DFT results

| compound | symmetry | system | theory | remark | result |
|---|---|---|---|---|---|
| rutile TiO2 | P42/mnm | interstitial Mg | r2SCAN meta-GGA | - | relaxation volume Ω_rel of an interstitial magnesium atom 14.7 Å3; ΔM_tot of the cell on adding one Mg atom 0.61 Bohr magnetons |
| tetragonal Mn2CeGe4O12 | P4/nbm, No. 125 | Mg_i | r2SCAN+U | with one Mn atom pushed out of its site | relaxation volume Ω_rel of an interstitial magnesium atom 7.0 Å3 |
| Cd2Zn2Te3Se | C2 | interstitial Mg | r2SCAN+rVV10 | - | relaxation volume Ω_rel of an interstitial magnesium atom 22.3 Å3; ΔM_tot of the cell on adding one Mg atom 0.00 Bohr magnetons |
| Y2Ru2O7 | Fd-3m | interstitial Mg | r2SCAN meta-GGA | - | relaxation volume Ω_rel of an interstitial magnesium atom 12.1 Å3; ΔM_tot of the cell on adding one Mg atom 0.00 Bohr magnetons |